Q: What does WC give for half-Heusler TmNiBi (remark: doubtful: the run may have ended in a false, metastable or unconverged electronic or spin state)?
A: The total magnetic moment per atom is 0.56 μB per atom.